Simulation summary

Crystal  Case  Method  Remark  ΔE_vac vs. the unmodified surface (referenced to the potential deep in the slab) [eV]
initially clean rutile GeO2(110) with 3.7 O atoms per nm² each replaced by 2 F atoms  1.07 nm^2 surface supercell  rev-vdW-DF2//r²SCAN+rVV10  sensitive to the slab's thickness  0.95
H-terminated Ge(100)-(2×1), one H per dimer atom, with 4.7 HCl per nm² adsorbed  1.28 nm^2 surface supercell  RPBE//r²SCAN+rVV10  a rebuilt layer, which a real surface needn't reach; r2SCAN+rVV10 missed its lab check on level shifts  0.98
fluorine-modified α-Al2O3(1-102) (1.6 O/nm² of the bare surface replaced, each by 2 F)  1.22 nm^2 surface supercell  RPBE//r²SCAN+rVV10  a rebuilt layer, which a real surface needn't reach  0.63
diamond(111), with one H on each top C atom, after replacing 1.1 H per nm² by F  0.88 nm^2 surface supercell  rev-vdW-DF2//r²SCAN+rVV10  r2SCAN+rVV10 missed its lab check on level shifts  0.30
β-Si3N4(10-10) with 4.5 NH2 and 4.5 NH per nm², after replacing 3.0 NH2 per nm² by Cl  1.32 nm^2 surface supercell  r²SCAN+rVV10  -  1.08
initially bare α-MoO3(010), after replacing 5.4 O per nm² by S  1.29 nm^2 surface supercell  rev-vdW-DF2//r²SCAN+rVV10  the slab may be too thin  -0.89
H/Si0.5Ge0.5(100)-p(2×2) (buckled dimers) at 1.6 H nm⁻², from the clean surface  1.23 nm^2 surface supercell  RPBE//r²SCAN+rVV10  one random arrangement of the alloy; r2SCAN+rVV10 missed its lab check on level shifts  -0.04
fluorinated (001) surface of monoclinic HfO2, with 7.6 bridging F per nm², after adsorbing 5.7 HF per nm²  1.05 nm^2 surface supercell  rev-vdW-DF2//r²SCAN+rVV10  a rebuilt layer, which a real surface needn't reach; the starting surface has a lower form  -0.17
initially bare GaAs(110), after adsorbing 11.8 H per nm²  1.35 nm² cell  r²SCAN+rVV10  a rebuilt layer, which a real surface needn't reach; this method missed its lab check on level shifts  0.18
surface-hydroxylated hexagonal La2O3(0001) with a rearranged, OH-bearing structure, after adsorption of 6.7 × 10¹⁴ HF molecules/cm²  1.20 nm^2 surface supercell  RPBE//r²SCAN+rVV10  a rebuilt layer, which a real surface needn't reach  1.24
α-quartz SiO2(10-10) with 7.6 vicinal silanols per nm², after replacing 0.8 OH per nm² by Cl  1.31 nm² cell  HSE06//r²SCAN+rVV10  -  0.07
a rearranged form of hydroxylated tetragonal SrTiO3(001), SrO-ended, with OH that bridge two Sr and lattice OH, after adsorbing 6.6 HF per nm²  1.21 nm² cell  rev-vdW-DF2//r²SCAN+rVV10  a rebuilt layer, which a real surface needn't reach  1.31
rearranged configuration of clean monoclinic ZrO2(001) after F-for-O substitution (0.9 O nm⁻², 2 F per O)  1.07 nm^2 surface supercell  r²SCAN+rVV10  a rebuilt layer, which a real surface needn't reach  -0.08
initially bare 4H-SiC(11-20) after adsorption of 11.2 H per nm²  1.07 nm^2 surface supercell  rev-vdW-DF2//r²SCAN+rVV10  r2SCAN+rVV10 missed its lab check on level shifts  -0.81
initially clean rutile SnO2(110) with 7.0 O atoms per nm² each replaced by 2 F atoms  1.29 nm^2 surface supercell  RPBE//r²SCAN+rVV10  a rebuilt layer, which a real surface needn't reach; sensitive to the slab's thickness  2.08
GaN (10-10) slab with every top Ga bonded to one OH and every top N to one H, plus 2.0 adsorbed HF per nm²  0.99 nm^2 surface supercell  rev-vdW-DF2//r²SCAN+rVV10  a rebuilt layer, which a real surface needn't reach  -0.36